First-principles data

Q: What does r²SCAN give for C1 Gd1 Rh3 (No. 221)?
A: The V_zz(Gd) is 0.00 ×10²¹ V/m², the V_zz(Rh) is 0.08 ×10²¹ V/m², the asymmetry parameter η of the Rh EFG tensor is 0.00 and the V_zz(C) is 0.00 ×10²¹ V/m².

Task: estimate the r²SCAN result for Bi1 Sb2 Sc4 (No. 122).
Answer: V_zz(Sc) 0.69 ×10²¹ V/m², asymmetry parameter η of the Sc EFG tensor 0.74, Sc quadrupolar coupling constant C_Q (absolute value) 3.67 MHz, highest NQR transition frequency for Sc 0.740 MHz, V_zz(Bi) 10.7 ×10²¹ V/m² and asymmetry parameter η of the Bi EFG tensor 0.00

Q: What does r²SCAN give for Cu1 La2 Rh3 (No. 166)?
A: The V_zz(La) is 2.68 ×10²¹ V/m², the asymmetry parameter η of the La EFG tensor is 0.00, the La quadrupolar coupling constant C_Q (absolute value) is 13.3 MHz, the highest NQR transition frequency for La is 2.86 MHz, the V_zz(Rh) is -11.4 ×10²¹ V/m² and the asymmetry parameter η of the Rh EFG tensor is 0.60.

Q: What does r²SCAN give for Ba2BiIr3O12 (C2/m)?
A: The V_zz(Ba) is -10.8 ×10²¹ V/m², the asymmetry parameter η of the Ba EFG tensor is 0.08, the Ba quadrupolar coupling constant C_Q (absolute value) is 61.5 MHz, the highest NQR transition frequency for Ba is 30.8 MHz, the V_zz(Bi) is -29.8 ×10²¹ V/m² and the asymmetry parameter η of the Bi EFG tensor is 0.04.

Q: What does r²SCAN give for As1 B1 F10 Sr1 (No. 62)?
A: The V_zz(Sr) is 3.28 ×10²¹ V/m², the asymmetry parameter η of the Sr EFG tensor is 0.88, the Sr quadrupolar coupling constant C_Q (absolute value) is 24.2 MHz, the highest NQR transition frequency for Sr is 3.76 MHz, the V_zz(B) is -0.051 ×10²¹ V/m² and the asymmetry parameter η of the B EFG tensor is 0.39.

Task: estimate the r2SCAN+U result for KCuPO4 (potassium copper phosphate) (No. 64).
Answer: V_zz(K) -1.39 ×10²¹ V/m², asymmetry parameter η of the K EFG tensor 0.11, K quadrupolar coupling constant C_Q (absolute value) 2.02 MHz, highest NQR transition frequency for K 1.01 MHz, V_zz(Cu) -8.31 ×10²¹ V/m² and asymmetry parameter η of the Cu EFG tensor 0.39

Q: What does r2SCAN+rVV10 give for C8H4MnO4 (No. 13)?
A: The V_zz(Mn) is -2.83 ×10²¹ V/m², the asymmetry parameter η of the Mn EFG tensor is 0.99, the Mn quadrupolar coupling constant C_Q (absolute value) is 22.6 MHz and the highest NQR transition frequency for Mn is 5.97 MHz.

Q: What does r²SCAN give for Co1 Mn5 (No. 123)?
A: The V_zz(Co) is 1.06 ×10²¹ V/m², the asymmetry parameter η of the Co EFG tensor is 0.00, the Co quadrupolar coupling constant C_Q (absolute value) is 10.7 MHz and the highest NQR transition frequency for Co is 2.30 MHz.

Task: estimate the r²SCAN result for B1 Bi3 O6 (No. 62).
Answer: V_zz(B) 0.89 ×10²¹ V/m², asymmetry parameter η of the B EFG tensor 0.52, B quadrupolar coupling constant C_Q (absolute value) 0.872 MHz and highest NQR transition frequency for B 0.455 MHz

Q: What does r²SCAN give for Al2 Ge1 Pt1 Sr1 (No. 107)?
A: The V_zz(Sr) is 3.81 ×10²¹ V/m², the asymmetry parameter η of the Sr EFG tensor is 0.00, the Sr quadrupolar coupling constant C_Q (absolute value) is 28.1 MHz, the highest NQR transition frequency for Sr is 4.69 MHz, the V_zz(Al) is 2.49 ×10²¹ V/m² and the asymmetry parameter η of the Al EFG tensor is 0.30.

Task: estimate the r²SCAN result for Pd2 Ta1 Ti3 (No. 123).
Answer: V_zz(Ta) 15.5 ×10²¹ V/m², asymmetry parameter η of the Ta EFG tensor 0.04, Ta quadrupolar coupling constant C_Q (absolute value) 1191 MHz, highest NQR transition frequency for Ta 255 MHz, V_zz(Pd) -5.08 ×10²¹ V/m² and asymmetry parameter η of the Pd EFG tensor 0.04

Task: estimate the r2SCAN+U result for FeRu2O6 (P42/mnm).
Answer: V_zz(Fe) -2.39 ×10²¹ V/m², asymmetry parameter η of the Fe EFG tensor 0.31, V_zz(Ru) 5.41 ×10²¹ V/m², asymmetry parameter η of the Ru EFG tensor 0.86, Ru quadrupolar coupling constant C_Q (absolute value) 60.2 MHz and highest NQR transition frequency for Ru 16.3 MHz

Q: What does r2SCAN+rVV10 give for Bi1 Cl6 In1 Tl2 (No. 146)?
A: The V_zz(Bi) is -4.87 ×10²¹ V/m², the asymmetry parameter η of the Bi EFG tensor is 0.00, the Bi quadrupolar coupling constant C_Q (absolute value) is 49.7 MHz, the highest NQR transition frequency for Bi is 8.28 MHz, the V_zz(In) is 1.11 ×10²¹ V/m² and the asymmetry parameter η of the In EFG tensor is 0.00.

Task: estimate the r2SCAN+rVV10 result for P1 Pd1 Rb1 Se4 (No. 140).
Answer: V_zz(Se) 39.4 ×10²¹ V/m² and asymmetry parameter η of the Se EFG tensor 0.82

Q: What does r²SCAN give for Cr1 Mo1 Ni1 Ru1 (No. 47)?
A: The V_zz(Mo) is -1.07 ×10²¹ V/m², the asymmetry parameter η of the Mo EFG tensor is 0.82, the Mo quadrupolar coupling constant C_Q (absolute value) is 0.570 MHz, the highest NQR transition frequency for Mo is 0.155 MHz, the V_zz(Cr) is 1.15 ×10²¹ V/m² and the asymmetry parameter η of the Cr EFG tensor is 0.55.

Task: estimate the r²SCAN result for Ge2 Mn1 Zr1 (No. 129).
Answer: V_zz(Zr) -2.21 ×10²¹ V/m², asymmetry parameter η of the Zr EFG tensor 0.00, Zr quadrupolar coupling constant C_Q (absolute value) 9.41 MHz, highest NQR transition frequency for Zr 2.82 MHz, V_zz(Mn) 2.10 ×10²¹ V/m² and asymmetry parameter η of the Mn EFG tensor 0.00